DFT results

With r2SCAN-D4//ωB97X-D3(BJ), we obtain for the homogeneous gas reaction in which HfHF$_3$ and SiH$_4$ swap ligands to yield HfH$_2$F$_2$ and SiH$_3$F (remark: not checked against measurements) a 298 K reaction enthalpy of 114.2 kJ/mol.
With DFT-r2SCAN, we obtain for P6_3mc ZnO with a substitutional Cd_Zn concentration of 5.9×10²⁰ cm⁻³ (1.39% of Zn sites) (neutral dopants on a regular lattice, r2SCAN cell of the dopant-free crystal) (remark: not checked against measurements) a mean normal strain (ε$_{xx}$ + ε$_{yy}$ + ε$_{zz}$)/3 on freeing the cell of 0.142 %, a c-axis strain ε$_c$ for an unconstrained cell of 0.126 %, a relative linear expansion perpendicular to c expected on cell optimization of 0.150 %, a dopant-induced linear strain normalized to dopant density of 2.42 Å3 and a computed band gap change due to dopant-induced lattice strain alone of -0.006 eV.
Calculations on the etch step (*Si)2(*SiF)Si• + SF4(g) → (*Si)2(*SiF)SiF + SF3(g) (the dangling bond taking F from SF4) on F-terminated Si(100)-(2×1) (one F per dimer atom) (in-plane cell area of 1.18 nm²) with RPBE//r2SCAN+rVV10 (remark: not checked against measurements; a structure isn't fully relaxed) yield a relative energy of the separated products (separated reactants = 0) of -1.66 eV and an energy required to desorb the volatile reaction product of -0.19 eV.
With HSE06 ΔSCF on r2SCAN geometries, we obtain for a nearest-neighbor La$_\text{Hf}$–Nb$_\text{Hf}$ pair in baddeleyite-type hafnium oxide (charge 0, atom: Nb with 7 O at 1.87 to 2.24 Å, part of the defect) (remark: such values missed their lab check, which had only other elements) a Nb 3d binding energy minus that of niobium substituting for hafnium in charge state +1 of -0.36 eV.
With r2SCAN + defect scattering theory, we obtain for a nearest-neighbor O$_\text{i}$–V$_\text{Re}$ pair in Al$_6$Re in Cmcm (remark: not checked against measurements; only the initial slope, as a whole at.% may add far less; probably only metastable against splitting into two defects) a Δρ$_0$,avg/c in the dilute limit of 133 μΩ cm per at.%, an a-axis residual resistivity per atomic percent in the dilute limit of 218 μΩ cm per at.%, a dilute-limit defect resistivity per at.% for current along b of 89.7 μΩ cm per at.% and a Δρ$_0$,c per at.% in the dilute limit of 91.0 μΩ cm per at.%.
Calculations on GaN(0001), with NH2 on three in four of the top Ga atoms and NH3 on the rest, after replacing 8.6 NH2 per nm² by Br (1.05 nm² cell) with r2SCAN+rVV10 (remark: a rebuilt layer, which a real surface needn't reach; from a provisional projection; the polar slab has an unscreened field) yield a mean Br-Ga ICOHP for added Br bonded to 1 Ga of -6.13 eV and a mean ICOBI per Br–Ga bond, added Br with 1 Ga neighbours of 0.85.
With r2SCAN+rVV10, we obtain for a Cl atom (bonded to Al, and to W of the surface) of intact adsorbed AlMe2Cl on bare (110)-oriented tungsten surface (adsorbate coverage of 0.88 per nm²) (remark: at best metastable, as a reacted form is lower) a Cl–Al bond length of 2.33 angstrom, an adsorbate–substrate bond distance d(Cl–W) of 2.53 angstrom and a height above the topmost non-hydrogen atom of the adsorbate-free surface of 2.5 angstrom.
With HSE06 on r2SCAN geometries, we obtain for an O atom (bonded to 3 Ga; 2.55 Å from the defect) at an O vacancy holding one H (charge -1; as H on metal; the missing O was bonded to 2 Ga and 1 Zn; nearest metals Zn at 1.8 Å, Ga at 1.8 Å, Ga at 2.4 Å, Ga at 3.0 Å and Ga at 3.2 Å) in amorphous Ga-Zn oxide (Ga:Zn = 2:1) (remark: such values missed their lab check; a learned potential made the glass; it may ionize in a larger cell; metals trap two of the electrons) a ¹⁷O quadrupolar coupling constant C_Q of 4.22 MHz.
With harmonic transition-state theory on optB88-vdW//rev-vdW-DF2, we obtain for Ni(CO)$_4$* → Ni(CO)$_3$* + CO* on NiSi$_2$(111) with Si termination and a N(CH$_3$)$_2$ precoverage of 2.6 per nm² (A = 1.15 nm²) (remark: the same calculation in rev-vdW-DF2 missed its lab check on clean surfaces' barriers; may be too fast, as any rise to the separated fragments isn't counted) a log10 of the reactive sticking probability at 300 °C, assuming no blocking by the layer of -8.1.
With PBEsol ΔSCF on r2SCAN+rVV10 geometries, we obtain for a surface O atom (bonded to 4 Mg, and to Sn of the adsorbate; 0.4 Å above the adsorbate-free surface's top heavy atom) beside intact adsorbed Sn(NMe2)4 on pristine MgO (100) facet (adsorbate coverage of 0.71 per nm²) (remark: its lab check passed, but had no case like this) an O 1s core ionization energy (relative to the vacuum level of the surface with no adsorbate, calibrated using one experimental peak) of 534.23 eV and an oxygen 1s core-electron binding energy shift (ΔCEBE) from the same level in the substrate of 0.19 eV.
With r2SCAN+rVV10, we obtain for layered hexagonal (held flat) AlN with Si on 6.25% of the cation sites and compensating vacancies on 2.08% of the cation sites (clamped to the wurtzite phase's (0001) plane at +3% biaxial strain, one quasi-random Al44Si3N48 cell) an ECN of Al of 4.2, an average first-shell bond length of Al of 1.892 angstrom, an ECN of Si of 3.9, an average first-shell bond length of Si of 1.769 angstrom, an ECN of N of 4.1 and an average first-shell bond length of N of 1.882 angstrom.
With DFT-r2SCAN, we obtain for Cl diffusion along the [1$\bar{1}$00] symmetric tilt boundary with a (11$\bar{2}$1) boundary plane in hcp Ru (remark: this method missed its lab check) an E(substitutional Cl) − E(most stable Cl state there) of 0.00 eV, an E(Cl_Ru + V_Ru pair) − E(most stable Cl state there) of 0.65 eV and an E(Cl interstitial or interstitialcy) − E(most stable Cl state there) of 2.72 eV.
With PBEsol on r2SCAN geometries, we obtain for Ta substituting for Ir in amorphous Ir$_{45}$Ta$_{55}$ (averaged over the different sites) (remark: not checked against measurements; a learned potential made the glass; only 2 sites gave a value) a substitutional formation energy referenced to bulk Ta and bulk Ir of 0.87 eV.
With DFT-r2SCAN, we obtain for an O atom (bonded to 1 Ga and 2 Zn at 1.82 to 1.90 Å) in amorphous Ga-Zn-O with Ga:Zn = 1:5 (pristine structure from quench run 6) (remark: such values missed their lab check; a learned potential made the glass) a ¹⁷O quadrupolar coupling constant C_Q of 4.14 MHz and an EFG asymmetry parameter η of 0.53.
Calculations on the O atom (of those within 4 Å) whose 1s level changes most at interstitial H (charge -1) in amorphous In-Zn-O with In:Zn = 1:5 with r2SCAN ΔSCF (remark: not checked against measurements; a learned potential made the glass; some sites aren't minima in HSE06; some sites include a lasting rearrangement of the glass; most sites probably have a lower form) yield a 1σ spread of the O 1s core-level binding-energy shift over 24 sites of 0.37 eV.
Calculations on a nearest-neighbor Ge$_\text{La}$–N$_\text{O}$ pair in A-lanthanum oxide (charge +1, spin 1/2, on the O site with 4 La at a mean 2.39 Å, about C1 symmetry, nucleus: O with 5 La at 2.41 to 2.90 Å and 1 N at 2.75 Å, 2.75 Å from the atom with the most spin) with r2SCAN on HSE06 geometries (remark: this charge is never the stable one; in a test radical the isotropic part was over 25% off the all-electron value) yield a ¹⁷O isotropic hyperfine coupling constant of -31.4 MHz and a ¹⁷O dipolar hyperfine coupling T (A∥ = a$_{iso}$ + 2T) of -21.3 MHz.
With optB88-vdW//rev-vdW-DF2, we obtain for the reaction Ni(EtCp)2* → Ni(EtCp)* + (EtCp)* on Ni/Si-terminated NiSi(111) precovered with 2.6 H per nm² (1.54 nm² cell) (remark: the same calculation in rev-vdW-DF2 missed its lab check on clean surfaces' barriers; DFT didn't follow the whole path) an activation barrier relative to the adsorbed reactant of 1.35 eV.
Calculations on a nearest-neighbor Sb$_\text{Ge}$–V$_\text{Ge}$ pair in α-germanium (ground-state structure at each charge state q) with DFT-r2SCAN yield an Ω$_{rel}$ at q = 0 of -8.4 Å3, a lowest (most negative or least positive) strain derivative of the formation energy among defect orientations, (001) biaxial tension, q = 0 of 14 meV/%, a biaxial strain coefficient of the defect formation energy ((001) plane, tensile positive), highest value over all orientations, charge state 0 of 119 meV/%, a strain sensitivity of the defect formation energy under [110] uniaxial tensile stress, signed minimum over orientations (q = 0) of -11 meV/% and a strain sensitivity of the defect formation energy under [110] uniaxial tensile stress, signed maximum over orientations (q = 0) of 116 meV/%.
With r2SCAN+rVV10, we obtain for the etch step (*C)3CH + HF(g) → (*C)3CF + H2(g) (HF replacing H) on diamond(111), with one H on each top C atom (0.88 nm² cell) a C-F distance at the transition state (a bond that the reaction forms) of 2.74 Å, a H-H distance at the transition state (a bond that the reaction forms) of 0.83 Å, a fluorine–hydrogen separation in the transition state for the bond that breaks of 1.42 angstrom, a carbon–hydrogen separation in the transition state for the bond that breaks of 2.56 angstrom and a lower bound on the magnitude of the TS imaginary frequency of 569 cm^-1.
Calculations on O at an interstitial site near the interface between (1$\bar{1}$00)-oriented 4H-SiC and its SiO$_2$ overlayer (host a-SiO$_2$, depth from interface 2: 0.1 Å, bonded neighbors: 3 Si at q = +2, 2 Si at q = -2) with DFT-HSE06 (remark: one site in one model) yield an integrated spin density in charge state 0 of 0.00 μ_B, a closest-neighbor bond length of the O atom, to C, charge state 0 of 1.365 angstrom and an IAO charge of the O atom, charge state 0 of -0.64 e.
With DFT (LDA), we obtain for substoichiometric antipolar Pbca HfO$_2$ missing 3.12% of its oxygen atoms, with the vacancies uncompensated (in-plane lattice fixed to that of the (111)-oriented polar phase under 0% biaxial strain, own lowest-energy orientation, Hf$_{32}$O$_{62}$ supercell) (remark: not checked against measurements) a film energy relative to the polar orthorhombic phase (Pca2_1) film of -19.6 meV per formula unit.
Calculations on the 11 non-hydroxyl O atoms (those within 4 Å of the defect) at interstitial H (charge -1; as a hydroxyl; nearest metals Zn at 2.5 Å, Zn at 2.6 Å, Ga at 2.6 Å, Zn at 2.7 Å and Zn at 3.0 Å) in a-InGaZnO (In:Ga:Zn = 5:1:6) with DFT-r2SCAN (remark: not checked against measurements; a learned potential made the glass; it may ionize in a larger cell; metals trap two of the electrons, and in HSE06 such forms are almost never as stable as charge +1; includes a lasting rearrangement of the glass; without the cell's charged background, about 0.2 eV higher per unit of positive charge) yield an average initial-state O 1s core-level binding energy shift relative to the same atoms in the defect-free structure of -0.05 eV.
Calculations on N-vacancy defect near the interface of an amorphous Al$_2$O$_3$ film on amorphous Si$_3$N$_4$ (5.2 Å from interface 2 in a-Si$_3$N$_4$, coordinated by 3 Si) with DFT-r2SCAN (remark: one site in one model; a metastable level in HSE06; the same calculation in HSE06 missed its lab check) yield a defect level (+1/0) above E$_V$ of a-Si$_3$N$_4$ of 1.81 eV, a defect level (0/-1) above E$_V$ of a-Si$_3$N$_4$ of 1.47 eV and a defect level (-1/-2) above E$_V$ of a-Si$_3$N$_4$ of 2.57 eV.
With ωB97M-V//ωB97X-D3(BJ), we obtain for Pt(CH$_3$)$_2$(CO) + H$_2$O → PtH(CH$_3$)$_2$(OH)(CO) (gas phase, oxidative addition) (remark: this method missed its lab check on transition metals' reaction enthalpies; a species has a lower, rearranged form) a 298 K reaction enthalpy of 46.7 kJ/mol, a Δ$_r$G(100 °C, 1 bar) of 103.5 kJ/mol, a Δ$_r$G(200 °C, 1 bar) of 118.6 kJ/mol, a Δ$_r$G(300 °C, 1 bar) of 133.7 kJ/mol and a Δ$_r$G(400 °C, 1 bar) of 148.5 kJ/mol.
Calculations on an O atom (bonded to 1 In and 2 Ga at 1.84 to 2.08 Å) (the lower in coupling of 2 such) in a-InGaZnO (In:Ga:Zn = 1:4:1) (pristine structure from quench run 6) with HSE06 on r2SCAN geometries (remark: such values missed their lab check; a learned potential made the glass) yield a ¹⁷O quadrupolar coupling constant C_Q of 5.86 MHz.
With optB88-vdW//rev-vdW-DF2, we obtain for the reaction AlCl3* → AlCl2* + Cl* on Al-terminated Al3Ta(110) precovered with 5.7 I per nm² (1.4 nm² cell) (remark: the same calculation in rev-vdW-DF2 missed its lab check on clean surfaces' barriers; any barrier to entering the layer is left out) an E$_{TS}$ relative to the gas-phase reactant of -0.63 eV.
Calculations on Al(C$_2$H$_5$)$_3$F* dissociation into Al(C$_2$H$_5$)$_2$F* and C$_2$H$_5$* on the Al/Ru-terminated RuAl(110) surface with harmonic transition-state theory on r2SCAN+rVV10//rev-vdW-DF2 (remark: the same calculation in rev-vdW-DF2 missed its lab check on barriers; a bond is so stretched that an adsorbate may be little more than its pieces; the slab's lower magnetic state isn't used) yield a log10 of the forward rate constant in s⁻¹ at 200 °C of 12.5, a log10 of the forward rate constant in s⁻¹ at 300 °C of 12.6 and a log10 of the forward rate constant in s⁻¹ at 400 °C of 12.6.
Calculations on the Si–Si bond-breaking reaction of OH⁻ with SiH$_3$-SiH$_3$, a cluster model for silicon, in water (2 additional explicit H₂O, etchant at 1 mol L⁻¹, associative reaction path) with ωB97M-V/C-PCM//B3LYP-D4 (remark: this method missed its lab check) yield a ΔG(separated reactants → reactant complex) at 25 °C of 34.6 kJ/mol, a Gibbs free energy of the first transition state (Si-O bond formation) relative to the separated reactants at 25 °C of 29.4 kJ/mol, a free energy of intermediate 1 (adduct) at 25 °C with respect to the separated reactants of 13.7 kJ/mol, a ΔG(IM2) relative to isolated reactants (bond cleaved, new group on central atom, T = 25 °C) of -2.0 kJ/mol, a free energy of the H-transfer transition state TS3 relative to the isolated reactants at 25 °C of 1.9 kJ/mol and a Gibbs free energy of the product complex relative to the separated reactants at 25 °C of -90.0 kJ/mol.
With r2SCAN+rVV10, we obtain for a loss peak (mostly the antisymmetric C-H stretch of CH3 bonded to Si) in the infrared difference spectrum (after less before, reacting groups only, field normal to the surface, 20 cm-1 line width) of the step O-SiMe3* + MoO2Cl2 → O-MoO2Cl* + SiMe3Cl (earlier: SiMe3(NMe2) binds at O-H and loses NMe2 as HNMe2) on OH-terminated α-cristobalite SiO$_2$(101) with 4.9 single Si-OH groups per nm² (simulation cell of 1.6 nm²) (remark: such values missed their lab check in r2SCAN+rVV10; the product may have lower forms) a harmonic wavenumber of 3097 cm^-1.
With PBEsol on HSE06 geometries, we obtain for an O vacancy (charge 0; at the interface; nearest its centre are O at 1.4 Å, Al at 1.8 Å and Ga at 1.9 Å) in a stack of Al$_2$O$_3$-covered, cation-terminated In$_{0.5}$Ga$_{0.5}$As(001) (remark: atoms' shifts narrowly missed their lab check; one small model of the interface; the alloy is an ordered stand-in; includes a wider rearrangement of the stack; its carriers may lie in a trap of the stack's own; atoms move off their sites) an initial-state O 1s XPS shift produced by the defect at a single atomic site 1.4 Å from its center of 0.83 eV, an initial-state Al 2p XPS shift produced by the defect at a single atomic site 1.8 Å from its center of 0.60 eV, an initial-state Ga 2p XPS shift produced by the defect at a single atomic site 1.9 Å from its center of -0.11 eV, an initial-state O 1s XPS shift produced by the defect at a single atomic site 2.3 Å from its center of 0.99 eV, an initial-state In 3d XPS shift produced by the defect at a single atomic site 3.1 Å from its center of 0.26 eV and an initial-state O 1s XPS shift produced by the defect at a single atomic site 3.2 Å from its center of 0.49 eV.
Calculations on the aqueous cleavage of the Si-Ge bond of SiH2(GeH3)-GeH3 (a cluster model of SiGe) by HF2⁻ (6 further explicit waters, etchant at 1 mol/L, associative path) with ωB97M-V/SMD//B3LYP-D4 (remark: this method missed its lab check; no saddle was found, so a constrained structure stands in for it) yield a Gibbs energy at 25 °C of the second transition state, where the silicon–germanium bond breaks, referenced to infinitely separated reactants of 84.2 kJ/mol and a Gibbs free energy of TS3 (Si–F bond formation with H transfer) relative to the separated reactants at 25 °C of 86.7 kJ/mol.
Calculations on the reaction SiH2Cl2 → SiH2Cl* + Cl* (dissociative adsorption) on unpassivated TiN(100) surface (surface supercell of 1.16 nm²) with r2SCAN+rVV10 (remark: its electronic state is in doubt) yield a transition-state interatomic distance of the Si–Cl bond broken in the reaction of 3.91 angstrom and a lower bound on ν$_{imag}$ at the transition state of 60 cm^-1.